Computed values

With r²SCAN, we obtain for a Zn atom (bonded to 5 O; 3.59 Å from the defect) at interstitial H (charge -1; as a hydroxyl; nearest metals In at 2.5 Å, Ga at 2.5 Å, Ga at 2.6 Å, Zn at 2.6 Å and In at 3.1 Å) in amorphous InGaZnO4 of low density (5.53 g/cm³) (remark: not checked against measurements; a learned potential made the glass; metals trap two of the electrons, and in HSE06 such forms are almost never as stable as charge +1; includes a lasting rearrangement of the glass; without the cell's charged background, about 0.2 eV higher per unit of positive charge; with the core hole its sign may differ) an initial-state ΔBE(Zn 1s) vs. the Zn mean in the defect-free film of -0.26 eV and an initial-state Zn 1s core-level shift (CLS) from the same atom's binding energy in the pristine structure of 0.03 eV.

With r²SCAN, we obtain for Ge on Al's site in AlSb [F-43m] (charge +1) a Ge off-centering distance d_off of 0.01 Å.

Calculations on the reaction [C2H3O2]* + Hf(NEtMe)4 → NEtMe* + [C2H3O2]Hf(NEtMe)3* (Hf(NEtMe)4 = tetrakis(ethylmethylamido)hafnium) at a full inhibitor layer of acetic acid (bound by AcOH + OH* → C2H3O2* + H2O; 6.7 per nm²), less one molecule per cell, on amorphous HfO2 with 6.7 OH per 100 Å² of surface (1.19 nm² cell) with r2SCAN+rVV10 (remark: not checked against measurements; one patch of a glass that a learned potential made) yield an energy of the adsorbed products relative to the separated reactants of 0.51 eV.

With PBEsol ΔSCF on r2SCAN+rVV10 geometries, we obtain for a surface O atom (bonded to H and Al, and to Al of the adsorbate; donating 2 H bonds to O; 0.2 Å above the adsorbate-free surface's top heavy atom) beside the adsorbed product of the step O-H* + AlEt3 → O-AlEt2* + C2H6 on hydroxylated α-Al2O3(0001) surface with 15.3 bridging OH groups per nm² (coverage 0.73 per nm²) (remark: its lab check passed, but had no case like this; the product may have lower forms) an E_B(O 1s) (adsorbate-free surface E_vac = 0, calibrated to one experimental line) of 536.13 eV and a ΔBE(O 1s) vs. the substrate peak of 1.79 eV.

Calculations on CH3C(CH)NCHCH on (010)-oriented NiSi with a mixed Ni/Si terminating layer (crystal axes chosen so that b < a < c) with RPBE//rev-vdW-DF2 (remark: the same calculation in rev-vdW-DF2 missed its lab check) yield a formation energy relative to CH4(g), NH3(g) and H2(g) of 6.20 eV.

Calculations on the reaction Si-O + HF → Si-F + H-O of one molecule with one Si-O bond in P-doped amorphous SiO2 (PSG) with eight Si atoms for every P atom (simulation cell Si32P4O74) (at one 1.6 Å bond picked as typical, with the attacked Si bonded to 4 O, and the leaving O to 2 Si at an angle of 156° to the bond) with rev-vdW-DF2 on r2SCAN+rVV10 geometries (remark: barely checked against measurements; the glass is a bond-switching model; probably about 0.2 eV too low, to judge by coupled cluster on molecules) yield an E_TS (vs. free gas + empty glass) of 1.15 eV and a transition-state energy above the molecule's lowest state beside the bond of 1.59 eV.

With r2SCAN+rVV10, we obtain for an S atom (in CHOS; bonded to C, and to 3 Ru of the surface) of reacted COS (turned into CHOS (with H from the slab, on Ru)) on Ru(0001), with a full layer of H in fcc hollows (coverage 0.99 per nm²) (remark: other products may be lower) a sulfur–carbon bond length of 1.88 Å, a closest S–Ru contact distance to the surface of 2.33 Å, a distance from S to the farthest surface Ru atom bonded to it of 2.52 Å and a vertical position with respect to the top non-H surface atom prior to adsorption of 1.9 Å.

With harmonic transition-state theory on rev-vdW-DF2, we obtain for the dissociation step *Al(CH3)2Cl → *Al(CH3)Cl + *CH3 on the (321) facet of Mo (remark: this method missed its lab check on barriers; a lower path, on which other bonds change too, may exist; it probably has a faster way to split; further bonds break past the saddle) a log10(k_f/s⁻¹) at 200 °C of 9.8, a log10(k_f/s⁻¹) at 300 °C of 10.3, a log10(k_f/s⁻¹) at 400 °C of 10.7, a lg(k_rev/s⁻¹) at 300 °C, site-normalised, unit coverages of 4.8 and a log10 of the reaction probability per gas-surface collision at 300 °C of 0.0.

Calculations on interstitial W in diamond cubic Si [Fd-3m] (charge +1, spin 1/2, about C3v symmetry, nucleus: Si with 4 Si at 2.35 to 2.37 Å, 5.93 Å from the atom with the most spin, mean of 3 alike) with r2SCAN on HSE06 geometries (remark: sensitive to the k-mesh) yield a Voronoi spin population of the atom of 0.009 electrons.

Calculations on H interstitial in amorphous In-Ga-Zn-O (In:Ga:Zn = 1:1:4) (mean over sites) with HISS (remark: a learned potential made the glass; leaves out levels buried in the valence band, so may be too shallow) yield a position of the filled H Kohn–Sham state relative to the CBM at charge -1 of -2.78 eV.

With HSE06 on r2SCAN geometries, we obtain for an In atom (bonded to 6 O; 3.92 Å from the defect) at interstitial H (charge +1; as a hydroxyl; nearest metals Zn at 2.4 Å, In at 2.7 Å, In at 2.7 Å, Zn at 2.8 Å and In at 2.9 Å) in amorphous In-Zn oxide (In:Zn = 2:1) (remark: such values missed their lab check, which had only other elements; a learned potential made the glass; includes a lasting rearrangement of the glass) a ¹¹⁵In nuclear quadrupole coupling constant (C_Q) of -137 MHz.

With optB88-vdW//r2SCAN+rVV10, we obtain for RuO4 adsorbed on a full inhibitor layer of CF3COOH (bound by CF3COOH → C2O2F3* + ½ H2; 5.6 per nm²) on pristine (100) surface of TiN (1.78 nm² cell) (remark: not checked against measurements; its electronic state is in doubt) an energy change on adsorption of the intact molecule (negative if bound) of -0.31 eV.

Calculations on the reactant complex of the gas-phase abstraction Pt(MeCp)(CH3)3 + CH3 → Pt(cyclo[C(CH2)CHCHCHCH])(CH3)3 + CH4 (doublet) with ωB97X-D3(BJ) yield an entropy minus the summed entropies of the isolated reactants, all at 1 bar and 298 K of -107.8 J/(mol K), a sum of Hirshfeld atomic charges Σq over the fragment from reactant 1 of -0.01 e and a net spin population (α − β) on the first reactant moiety of 0.03.

With r2SCAN+rVV10//rev-vdW-DF2, we obtain for the Langmuir–Hinshelwood step HI* + O* → OH* + I* on Al/Ni-terminated NiAl(110) (remark: not checked against measurements) a Δ_rE for separately adsorbed species of -1.41 eV.

Calculations on the gas-phase ion-pair formation e⁻ + PtO2 → PtO⁺ + O⁻ + e⁻ with r2SCAN-D4//ωB97X-D3(BJ) (remark: not checked against measurements) yield a thermodynamic energy threshold E_thr at 0 K of 13.62 eV.

Calculations on the reaction C5H9O2* + H2O → tBuCOOH + OH* at a full inhibitor layer of pivalic acid (bound by tBuCOOH + OH* → C5H9O2* + H2O; 2.8 per nm²) on amorphous SiO2 with 4.1 OH per 100 Å² of surface (1.45 nm² cell) with ωB97M-V//r2SCAN+rVV10 (remark: r2SCAN+rVV10 missed its lab check on layers' densities and losses; one patch of a glass that a learned potential made; the slab has a lower form) yield an energy of the adsorbed products relative to the separated reactants of -0.31 eV, an overall reaction energy, separated reactants to separated products of 0.36 eV and a ΔE_des (gaseous product) of 0.68 eV.

Calculations on a Ga atom (bonded to 4 O; 3.36 Å from the defect) at interstitial H (charge -1; as H on metal; nearest metals Ga at 1.5 Å, Ga at 2.9 Å, Ga at 2.9 Å, Ga at 3.0 Å and Ga at 3.3 Å) in Ga2O3 in the amorphous phase with r²SCAN (remark: such values missed their lab check; a learned potential made the glass; usually not the lowest form at this charge; the sign means little, as η is near 1) yield a ⁷¹Ga quadrupolar coupling constant C_Q of 29.3 MHz and a η_Q of 0.90.

Calculations on a Cr-for-B substitution in BN [F-43m, cubic] (in its lowest form at each charge) with HSE (remark: not checked against measurements) yield a change in defect formation energy at -1.5% volumetric strain under hydrostatic deformation, charge state 0 of 396 meV, a change in defect formation energy at +1.5% volumetric strain under hydrostatic deformation, charge state 0 of -386 meV, an E_f(ε) − E_f(0) for charge state q = 0, biaxial strain ε = -2% in the (001) plane, most favorable orientation of 724 meV, an E_f(ε) − E_f(0) for charge state q = 0, biaxial strain ε = +2% in the (001) plane, most favorable orientation of -911 meV, a formation energy at -1% strain under [110] uniaxial stress relative to the unstrained crystal, charge state 0, energetically most favourable orientation of 163 meV and a formation energy at +1% strain under [110] uniaxial stress relative to the unstrained crystal, charge state 0, energetically most favourable orientation of -296 meV.

With RPBE//rev-vdW-DF2, we obtain for the reaction Co(Me-amd)2* + H* → Co(Me-amd)* + HMe-amd* on Al/Co-terminated CoAl(110) (HMe-amd: N,N'-dimethylacetamidine, Me-amd: N,N'-dimethylacetamidinate) (remark: the saddle has no imaginary mode on a rigid slab; the program warned about an electronic state; the saddle is only one stage's, and another may be higher; DFT didn't follow the whole path) an activation energy relative to the separately adsorbed reactants of 1.56 eV.

Calculations on a parallel bilayer of WS2 sliding from AbA BcB to AbA CaC stacking (sites lettered from the bottom, anions in capitals) with optB86b-vdW (remark: not checked against measurements; sensitive to the choice of valence shells) yield an E_DW (shear wall, FK model) of 0.969 eV/nm, a tensile domain wall energy (Frenkel-Kontorova model) of 1.540 eV/nm and a width of a tensile domain wall in the Frenkel–Kontorova model of 6.87 nm.

With HSE, we obtain for a complex of H at an interstitial site and a P-for-Si substitution in sinoite (Si2N2O) (charge -1, spin 1/2, about C1 symmetry, nucleus: H with 1 N at 1.03 Å, part of the defect, 2.75 Å from the atom with the most spin) (remark: this charge is never the stable one) a smallest-magnitude principal value of the ¹H hyperfine tensor of -2.05 MHz, a ¹H A-tensor principal component of second-largest magnitude of -3.24 MHz and a ¹H principal hyperfine coupling constant (largest in magnitude) of 4.64 MHz.

Calculations on the separation of gas-phase Sn(OAc) into neutral Sn and OAc fragments with CCSD(T)//ωB97X-D3(BJ) (remark: not checked against measurements; an atom's spin-orbit lowering may be too small) yield a bond cleavage energy at 0 K of 4.09 eV.

With r2SCAN+rVV10, we obtain for tetragonal-phase (P4mm) KNbO3(001) with SrO-terminated SrIrO3(001) top and bottom contacts shorted together (17 cation planes thick, ending in NbO2, cubic perovskite SrIrO3 strained to fit the film, abrupt single-domain model) (remark: the same calculation in HSE06 missed its lab check; sensitive to the k-mesh; carriers spilled into the film in r2SCAN+rVV10, so barriers and fields reflect a pinned band edge, not the interface) an electron SBH at the interface on the tail side of the polarization vector of 0.08 eV, a conduction-band offset from the electrode Fermi level (P toward the interface) of -0.51 eV, a hole barrier Φ_h at the interface with negative bound polarization charge of 1.90 eV and a Schottky barrier for holes Φ_Bp (P toward the contact) of 2.49 eV.

Calculations on a complex of H at an interstitial site and a Be-for-Si substitution in 4H-SiC (on the quasi-cubic site of Si, net spin 1 μB at charge 0 and 0 μB at charge -1, in a metastable form at charge -1) with HISS (remark: such values missed their lab check) yield an effective phonon frequency ħΩ for charge state 0 in the 0/-1 configuration coordinate diagram of 52 meV, a reorganisation energy λ for q = -1, starting at the q = 0 equilibrium geometry of 0.76 eV, a Huang–Rhys factor on the q = -1 potential energy surface, starting from the q = 0 structure of 9.4, an effective phonon frequency ħΩ for charge state -1 in the 0/-1 configuration coordinate diagram of 77 meV and an emission FWHM at 0 K for electron capture in charge state 0 of 0.56 eV.